Fe3Sn2S2 (space group R-3m)
functional: r2SCAN
states at the Fermi level: 0.45 per eV per atom

Cs2SnI6 (space group Fm-3m)
functional: r²SCAN+rVV10
electron density of states mass: 0.21 m_e
effective density of conduction states at 300 K: 2.4e+18 per cm³
distance to the next conduction band: 4.03 eV
hole mass: 1.2 m_e
hole density of states mass: 4.4 m_e
effective density of valence states at 300 K: 2.3e+20 per cm³

Zn2SnSiN4 (space group Pmn21)
functional: r2SCAN
hole mass (along a): 0.49 m_e
hole mass (along c): 3.0 m_e
hole mass (along b): 8.3 m_e

Cs3Bi (space group Fm-3m)
functional: r²SCAN shifted to the HSE06 gap + SOC
direct absorption at 589 nm: 35 per μm
efficiency of an ideal solar cell 0.5 μm thick by direct absorption: 13.1 %

LaPdAu2 (space group Pmmn)
functional: r2SCAN
electrons per atom (filled shells, Au 5d): 9.6
band centre from the Fermi level (filled shells, Au 5d): -4.59 eV

LiMg2Tl (space group Fm-3m)
functional: r2SCAN
mean Bader basin volume (Li): 4.1 Å³
mean Bader basin volume (Mg): 9.2 Å³
mean Bader basin volume (Tl): 59.9 Å³

rock-salt EuTe
functional: r²SCAN+rVV10
theoretical whole band gap of the insulating spin: 1.92 eV

K2NiWO2(PO4)2 (space group P41212)
functional: HSE06
sizes of the largest moments within atomic spheres (Ni): 1.74 μB